{"compound": "Mo2C", "space_group": "Pbcn", "system": "Cr migration by the vacancy mechanism, on Mo's site, paired with a vacancy of Mo, axes a < c < b", "method": "PBEsol on r2SCAN geometries", "magnetic moment of Cr at the transition state [μB]": 0.88}